* cubic CsRbO (cesium rubidium oxide) (#216): AFQMC on cohesion (against r2SCAN) correction by AFQMC to the cohesive energy 0.05 eV per atom
* tetragonal CaSiN2 (calcium silicon nitride) (#122): AFQMC on cohesion (against r2SCAN) correction by AFQMC to the cohesive energy -0.05 eV per atom
* trigonal TlAsTeO6 (#149): AFQMC on cohesion (against r2SCAN) correction by AFQMC to the cohesive energy 0.01 eV per atom
* rhombohedral CaGeB2O6 (#148): AFQMC on cohesion (against r2SCAN) correction by AFQMC to the cohesive energy -0.06 eV per atom
* cubic RbKO (rubidium potassium oxide) (#216): AFQMC on cohesion (against r2SCAN) correction by AFQMC to the cohesive energy 0.01 eV per atom
* gamma-CuBr (F-43m): AFQMC on cohesion (against r2SCAN) correction by AFQMC to the cohesive energy 0.05 eV per atom
* anti-Ruddlesden–Popper Ba4As2O (I4/mmm): AFQMC on cohesion (against r2SCAN+rVV10) correction by AFQMC to the cohesive energy -0.35 eV per atom
* LiMgN (Pnma): AFQMC on cohesion (against r2SCAN+rVV10) correction by AFQMC to the cohesive energy -0.07 eV per atom